DFT results

r²SCAN run on ε-NiIn (space group P6/mmm), (10-10) surface, no spin finished: γ_surf = 1.33 J/m²
r²SCAN+rVV10 run on MgCu2-type W2Zr finished: magnetization M = 0.00 μ_B/atom